Simulation summary

crystal, space group, method, remark, result
NbZr3Sc2N6, "C2/m, monoclinic", r2SCAN meta-GGA, "metallic, and in good metals electrons carry most of the heat", Pugh's ductility index (B/G) 1.52; longitudinal speed of sound 8.58 km/s; transverse acoustic velocity 5.08 km/s; average sound velocity 5.62 km/s; Debye temperature (Θ_D) 741 K; minimal lattice thermal conductivity (k_min) 2.0 W/m·K
Ca2BiO6As, "Cmc21, orthorhombic", r2SCAN meta-GGA, -, Pugh's ductility index (B/G) 2.20; longitudinal speed of sound 4.68 km/s; transverse acoustic velocity 2.49 km/s; average sound velocity 2.78 km/s; Debye temperature (Θ_D) 338 K; minimal lattice thermal conductivity (k_min) 0.90 W/m·K
GdLaO2Te, "I4mm, tetragonal", r2SCAN meta-GGA, -, CBM effective mass 3.30 m_e
BaPo(BO3)2, R-3, r2SCAN meta-GGA, -, number of electrons in occupied 2p states per O atom 5.0; occupied O 2p band centre relative to the VBM -3.03 eV
C2H6CoO6, "P21/c, monoclinic", r2SCAN+U+rVV10, -, elastic stiffness constant C44 18.4 GPa; elastic stiffness constant C55 13.5 GPa; elastic stiffness constant C66 17.7 GPa; elastic stiffness constant C15 -6.7 GPa; elastic stiffness constant C25 -3.6 GPa; elastic stiffness constant C35 0.8 GPa
CdYbK2As2, "P-4m2, tetragonal", r2SCAN+rVV10, -, bulk elastic modulus 30 GPa
Co4Ba3Si16, "I4/mmm, tetragonal", r2SCAN meta-GGA, -, "resistivity × MFP, worst axis 21.8 ×10⁻¹⁶ Ω m²"
Al2Cu8Si, "C2/m, monoclinic", r2SCAN meta-GGA, -, calculated bandgap energy 0.00 eV
ScVRu, Cmcm, r2SCAN meta-GGA, -, unsigned quadrupole coupling constant (QCC) of V 1.55 MHz; highest NQR transition frequency for V 0.331 MHz; principal EFG component V_zz at the Ru site -2.46 ×10²¹ V/m²; EFG asymmetry parameter η at the Ru site 0.32; unsigned quadrupole coupling constant (QCC) of Ru 27.3 MHz; highest NQR transition frequency for Ru 8.03 MHz
RuMgLa2O6, "R-3, rhombohedral", r2SCAN meta-GGA, -, effective valence band density of states (300 K) 5.1e+20 cm⁻³; valence-band separation E_v1 − E_v2 within the VBM spin channel 2.09 eV; ΔE to VB top of opposite spin 0.47 eV
EuNaP2S6, "P-1, triclinic", r2SCAN meta-GGA, -, Eu 5d PDOS at E_F (states/eV/Eu atom) 0.079; Eu 4f PDOS at E_F (states/eV/Eu atom) 2.86; P 3p PDOS at E_F (states/eV/P atom) 0.042; S 3p PDOS at E_F (states/eV/S atom) 0.39
Al2CaSr2As4, "C2/m, monoclinic", HSE06 hybrid DFT, -, calculated bandgap energy 0.77 eV
TiPuKO6, "P-31c, trigonal", r2SCAN+U, -, mean Bader atomic volume of potassium 20.7 Å³; mean Bader atomic volume of plutonium 13.3 Å³; mean Bader atomic volume of titanium 7.0 Å³; mean Bader atomic volume of oxygen 16.6 Å³
LiCm5S8, "I-4, tetragonal", r2SCAN meta-GGA, -, calculated bandgap energy 1.84 eV
ZnK2CsF6, "P21/c, monoclinic", r2SCAN meta-GGA, -, E_form -2.59 eV/atom
Al2Mn, "Pnma, orthorhombic", r2SCAN meta-GGA, -, density of states at the Fermi level 0.37 per eV per atom
NbNpBa2O6, "C2/m, monoclinic", r2SCAN+U, -, mean Bader atomic volume of barium 23.4 Å³; mean Bader atomic volume of neptunium 17.7 Å³; mean Bader atomic volume of niobium 9.0 Å³; mean Bader atomic volume of oxygen 14.2 Å³
ordered Mg0.8Zn0.2Au, "P4/mmm, tetragonal", r2SCAN meta-GGA, -, Fermi-level density of states g(E_F) in the presence of SOC 0.28 per eV per atom
Pt3PdMg4, "R-3m, rhombohedral", r2SCAN meta-GGA, -, mean Bader atomic volume of magnesium 5.1 Å³; mean Bader atomic volume of palladium 22.8 Å³; mean Bader atomic volume of platinum 26.8 Å³
Bi2Pd3, "Ibam, orthorhombic", HSE06 hybrid DFT, -, calculated E_g (with SOC) 0.00 eV
ZnY4Te, "Pnma, orthorhombic", r2SCAN meta-GGA, -, site-projected magnetic moment of Zn 0.05 Bohr magnetons
NpCaK2Te4, "P2/m, monoclinic", r2SCAN+rVV10, -, n-type DOS effective mass 7.9 m_e; effective density of states for electrons at room temperature 5.6e+20 cm⁻³; energy of the next same-spin conduction band above the lowest conduction band 0.00 eV; hole effective mass m_h* 1.1 m_e; valence-band density-of-states effective mass 1.5 m_e; effective valence band density of states (300 K) 4.5e+19 cm⁻³
Ta4Ca5O15, "P-3c1, trigonal", r2SCAN meta-GGA, -, modulus of rigidity 84.5 GPa; Young's modulus 215 GPa; Poisson coefficient 0.27; volumetric mass density 6.49 g/cm3; hydrostatic bulk modulus 153 GPa; universal anisotropy factor A_U 0.17
Pd6Fe2Cr, "Fmmm, orthorhombic", r2SCAN meta-GGA, -, E_form -0.17 eV/atom